Calculated properties

We ran r²SCAN+D3(BJ)-ATM on the (001) surface of VIr2 (I41/amd) (5.8 Å film) and found that its electronic density of states near the Fermi level (within about 0.2 eV) is 1.210 states/eV per atom, its spin polarization near the Fermi level is 31.54 % and its largest local magnetic moment (spin contribution) is 1.281 μ_B.
We ran LDA on an isolated sheet of F12MnTa2 (No. 2) (number of layers: 2) and found that its theoretical VBM–CBM gap is 2.5 eV.
We ran r2SCAN on a vanadium atom occupying a manganese lattice site (14-fold site) in Au4Mn3 (No. 139) (1 of 15 replaced) (remark: not the ground state) and found that its electronic density of states near the Fermi level (within about 0.4 eV) is 0.388 states/eV per atom, its spin polarization near the Fermi level is -8.33 %, its net spin magnetic moment per cell is 62.43 μ_B and its largest local magnetic moment (spin contribution) is 4.267 μ_B.
We ran PBEsol on an As_Al center in AlHf3N (No. 63) (1 of 6 replaced) and found that its electronic density of states near the Fermi level (within about 0.4 eV) is 0.475 states/eV per atom.
We ran rev-vdW-DF2 on CNNbZr (No. 156) and found that its electronic density of states near the Fermi level (within about 0.4 eV) is 0.226 states/eV per atom.
When a Vac_Cu× center in BaCuN (No. 131) (pure-element reservoirs, 24-atom supercell) is calculated with PET-OMAD-S+D3(BJ) (machine-learned potential), the defect formation energy is 1.2 eV.
We ran PET-OMat-S (machine-learned potential) on a Zr_V center in 1T-vanadium diselenide (No. 164) (1 of 9 replaced) (remark: not the ground state; doubtful: it includes the strain energy of another functional's geometry) and found that its energy of substitution is -1.3 eV.
We ran WC on Be2Hg3Te10Zn5 (No. 6) and found that its harmonic mean of the directional hole effective masses is 0.138 mₑ.
We ran vdW-DF3-opt1 on GeTe2Y3 (No. 12) and found that its electronic density of states near the Fermi level (within about 0.4 eV) is 0.338 states/eV per atom.
When the (001) surface of CaCs2F4 (No. 139) (22.1 Å slab) is calculated with SevenNet-l3i5 (machine-learned potential), the γ_surf is 0.1 J/m^2.
We ran PBEsol on VGe2 (I4/mmm) and found that its atomic volume is 14 Å³ per atom.
When CuNiV2 (No. 12) is calculated with r2SCAN, the electronic density of states near the Fermi level (within about 0.4 eV) is 1.001 states/eV per atom.
When Au3Sb2 (Ibam) is calculated with LDA, the electronic density of states near the Fermi level (within about 0.4 eV) is 0.414 states/eV per atom.
When a neutral Sn-on-Pb antisite (site 5 of 5) in Pb5SnS5Te (P3m1) (36-atom cell) is calculated with HSE06, the theoretical largest gap near EF is 0.315 eV and the theoretical energy gap between occupied and unoccupied states is 0.315 eV.
When the (11-20) surface of MoGeO2 (R-3m) (8.4 Å film) is calculated with r²SCAN+rVV10, the work function Φ is 3.8 eV.
We ran r2SCAN on Cd6S5Te (No. 5) and found that its minimum atomic pair distance r_min is 2.542 Å.
We ran r2SCAN on the (100) surface of NiSi (nickel monosilicide) (No. 59) (8.8 Å slab) and found that its γ_surf is 1.6 J/m^2.
We ran HSE06 on the (110) surface of In4La3Mg2 (No. 12) (9.0 Å slab) and found that its work function Φ is 3.2 eV.
We ran BEEF-vdW on a Zn_Ti× center (site 1 of 2) in Pd5Ti4Zn (No. 123) (40-atom simulation cell) and found that its electronic density of states near the Fermi level (within about 0.4 eV) is 1.006 states/eV per atom.
We ran PBEsol on the (110) surface of MoTa3 (No. 225) (9.2 Å slab) and found that its theoretical VBM–CBM gap is 0.0 eV.
We ran PBEsol on the (110) surface of WNi3Zn2 (P4/mmm) (11.3 Å film) and found that its electronic density of states near the Fermi level (within about 0.2 eV) is 0.588 states/eV per atom.
We ran HSE06+D3(BJ) on MoTe6V2 (No. 12) and found that its theoretical VBM–CBM gap is 0.0 eV.
We ran HSE06 on the (10-11) surface of Zr6Mn7 (R-3m) (4.2 Å film) (remark: doubtful: it includes the strain energy of another functional's geometry) and found that its γ_surf is 2.1 J/m^2.
We ran AM05 on a Pt_Fe× center (next to 13 Fe and 1 Pt) in Fe8Pt (No. 139) (27-atom simulation cell) and found that its electronic density of states near the Fermi level (within about 0.4 eV) is 0.780 states/eV per atom, its spin polarization near the Fermi level is -28.80 %, its net spin magnetic moment per cell is 63.45 μ_B and its largest local magnetic moment (spin contribution) is 2.686 μ_B.